First-principles data

crystal & symmetry & functional & remark & energy of mixing ΔE$_{mix}$ (reference states: Y$_{2}$Mn$_{3}$NiSi$_{4}$ and Y$_{2}$Re$_{3}$NiSi$_{4}$, both in space group P-4m2) [meV atom⁻¹] \\
\hline
Mn1 Ni2 Re5 Si8 Y4 & I-42m, tetragonal & vdW-DF2 & doubtful: it includes the strain energy of another functional's geometry & -2.536 \\